Computed values

[r2SCAN+U] rhombohedral CrO6Sc3 (space group R-3, no. 148): effective DOS N_v (T = 300 K) = 3.7e+20 cm^-3, energy separation to the next valence band of the same spin = 0.04 eV, absolute VBM↑–VBM↓ separation = 1.34 eV
[r2SCAN meta-GGA] V3MoRu2 (space group P4/mmm): mean Bader atomic volume of vanadium = 9.7 Å3, mean Bader atomic volume of molybdenum = 16.8 Å3, mean Bader atomic volume of ruthenium = 18.1 Å3
[r2SCAN+rVV10] orthorhombic AgK2S4Ta (space group Fddd, no. 70): m*_h,a = 0.86 m_0, b-axis hole mass m_h,b = 2.0 m_0, hole effective mass along the c axis = 3.3 m_0
[r2SCAN meta-GGA] tetragonal BiTaTi2 (space group P4/mmm, no. 123): elastic tensor component C11 = 210 GPa, elastic tensor component C12 = 104 GPa, elastic tensor component C13 = 79.8 GPa, elastic tensor component C33 = 234 GPa, elastic tensor component C44 = 71.8 GPa, elastic tensor component C66 = 69.2 GPa
[r2SCAN meta-GGA] rhombohedral Ba3IrO6Sr (space group R-3c, no. 167): fully spin-polarised energy range at the top of the valence band = 0.16 eV, absolute difference between majority- and minority-spin CBM energies = 2.07 eV
[r2SCAN meta-GGA] Sc6As2TeS3 (space group C2/m): elastic tensor component C46 = -10.4 GPa
[r2SCAN+rVV10] rhombohedral Br2CY2 (space group R-3m, no. 166): 4d orbital population per Y atom (occupied states) = 1.8, 2p orbital population per C atom (occupied states) = 3.5, centre of gravity of the occupied C 2p states with respect to the top of the valence band = -0.55 eV, 4p orbital population per Br atom (occupied states) = 5.3, centre of gravity of the occupied Br 4p states with respect to the top of the valence band = -3.20 eV
[r2SCAN meta-GGA] Hf2NbVGe2 (space group Immm): 5d orbital population per Hf atom (occupied states) = 3.1, barycentre of the filled part of the Hf 5d band referenced to the Fermi energy = -2.11 eV, 4d orbital population per Nb atom (occupied states) = 4.4, barycentre of the filled part of the Nb 4d band referenced to the Fermi energy = -2.10 eV, 3d orbital population per V atom (occupied states) = 3.9, barycentre of the filled part of the V 3d band referenced to the Fermi energy = -1.54 eV
[r2SCAN meta-GGA] rhombohedral AuIn4Ir2 (space group R-3m, no. 166): 5d orbital population per Ir atom (occupied states) = 8.2, barycentre of the filled part of the Ir 5d band referenced to the Fermi energy = -2.25 eV, 5d orbital population per Au atom (occupied states) = 9.6, barycentre of the filled part of the Au 5d band referenced to the Fermi energy = -4.62 eV, 5s orbital population per In atom (occupied states) = 1.2, barycentre of the filled part of the In 5s band referenced to the Fermi energy = -5.69 eV
[r2SCAN shifted to the HSE06 gap] trigonal AgH6K2Rh (space group P-3m1, no. 164): n_o(589 nm) = 1.86, index of refraction along c at a wavelength of 589 nm = 2.24
[r2SCAN meta-GGA] La2FeCoSi2 (space group P-4m2): average interband dielectric loss factor ε″ over the 800–2500 nm band = 29
[r2SCAN+rVV10] monoclinic BaCeCl8Na2 (space group P2/m, no. 10): theoretical smallest direct gap = 0.67 eV
[r2SCAN meta-GGA] monoclinic Bi4NiS7 (space group C2/m, no. 12): elastic tensor component C11 = 67.2 GPa, elastic tensor component C12 = 26.8 GPa, elastic tensor component C13 = 21.5 GPa, elastic tensor component C22 = 101 GPa, elastic tensor component C23 = 17.7 GPa, elastic tensor component C33 = 59.0 GPa
[r2SCAN meta-GGA] Ti2MnCoIr2Al2 (space group P-4m2): fractional change in magnetic moment per fractional change in volume = 1.09, inverse volume compressibility = 176 GPa
[r2SCAN meta-GGA] cubic BaPPt (space group P213, no. 198): imaginary part of the dielectric constant due to interband transitions at 0.5 eV = 42, imaginary part of the dielectric constant due to interband transitions at 0.75 eV = 35, imaginary part of the dielectric constant due to interband transitions at 1 eV = 15, imaginary part of the dielectric constant due to interband transitions at 1.25 eV = 12, imaginary part of the dielectric constant due to interband transitions at 1.5 eV = 8.7, imaginary part of the dielectric constant due to interband transitions at 2 eV = 11
[r2SCAN meta-GGA] hexagonal Ca2IN (space group P63/mmc, no. 194): m* of holes parallel to the (001) plane = 4.6 m_0, hole effective mass along the c axis = 2.5 m_0
[r2SCAN meta-GGA] monoclinic Se4TiZr2 (space group C2/m, no. 12): theoretical E_g = 0.00 eV
[r2SCAN meta-GGA] monoclinic Ir2SiY2 (space group C2/c, no. 15): elastic tensor component C46 = 9.9 GPa
[r2SCAN+rVV10] tetragonal Ag2AlCuTe4 (space group I-4, no. 82): barycentre of the filled part of the Te 5s band referenced to the Fermi energy = -11.24 eV, 5p orbital population per Te atom (occupied states) = 4.5, barycentre of the filled part of the Te 5p band referenced to the Fermi energy = -2.63 eV
[r2SCAN meta-GGA] monoclinic In5Pd2Sc4 (space group P2/m, no. 10): spectral position of the reflectivity minimum = 410 nm, reflectivity at the dip = 46 %
[r2SCAN+rVV10] orthorhombic BiEuNa3Sb2Sr2 (space group Amm2, no. 38): m_e*[100] = 0.095 m_0, electron effective mass along the c axis = 0.72 m_0, electron m* (∥ b) = 0.86 m_0
[HSE06 hybrid DFT] C17H19ClN2Ti (space group P-1): theoretical smallest direct gap = 2.54 eV, theoretical E_g (with SOC) = 2.52 eV
[r2SCAN meta-GGA] monoclinic CoKS3Ti (space group P21/m, no. 11): mean Bader atomic volume of potassium = 20.6 Å3, mean Bader atomic volume of cobalt = 11.8 Å3, mean Bader atomic volume of titanium = 9.1 Å3, mean Bader atomic volume of sulfur = 26.9 Å3
[r2SCAN+rVV10] tetragonal Ca4Se5Y (space group I4/mmm, no. 139): closest Y–Se contact distance = 2.89 Å, closest Ca–Se contact distance = 2.93 Å
[r2SCAN meta-GGA] tetragonal CuIn2Rh (space group P4/mmm, no. 123): plasma energy = 6.26 eV, v_F,rms = 8.33 ×10⁵ m/s, interconnect figure of merit ρλ = 10.8 ×10⁻¹⁶ Ω m², lowest Drude plasma frequency = 5.20 eV, maximum plasma frequency = 6.73 eV, resistivity–mean free path product along the best axis = 9.48 ×10⁻¹⁶ Ω m²
[r2SCAN meta-GGA] rhombohedral BCa2Pt6Sn (space group R-3m, no. 166): density of states at the Fermi level with spin-orbit coupling = 0.23 per eV per atom
[r2SCAN+rVV10] Ca4PS2 (space group Cmcm): mean Bader effective charge Q_B of Ca = 1.40 e, mean Bader effective charge Q_B of P = -2.12 e, mean Bader effective charge Q_B of S = -1.58 e
[HSE06 hybrid DFT] CaGeIrO5 (space group C2/c): maximum absolute local magnetic moment on Ir (atomic-sphere integration) = 0.36 μB
[r2SCAN meta-GGA] cubic Fe4MoZr (space group F-43m, no. 216): elastic tensor component C11 = 268 GPa, elastic tensor component C12 = 106 GPa, elastic tensor component C44 = 99.5 GPa
[r2SCAN meta-GGA] rhombohedral BaCr2O8Tl2 (space group R-3m, no. 166): density-of-states mass of conduction electrons = 16 m_0, effective density of states for electrons at T = 300 K = 1.6e+21 cm^-3, energy distance from the lowest conduction band to the next = 0.00 eV, hole effective mass m_p* = 1.6 m_0, density-of-states mass m_d* for holes = 3.2 m_0, effective DOS N_v (T = 300 K) = 1.4e+20 cm^-3
[r2SCAN+rVV10] orthorhombic Au2Rb2Se4Zr (space group C222, no. 21): magnitude of the Zr quadrupole coupling constant = 5.86 MHz, highest-frequency Zr NQR line = 1.76 MHz, V_zz at the Se nucleus = 17.0 ×10²¹ V/m², EFG asymmetry parameter η at the Se site = 0.79
[HSE06 hybrid DFT] orthorhombic AmBaCuS3 (space group Cmcm, no. 63): theoretical E_g = 1.17 eV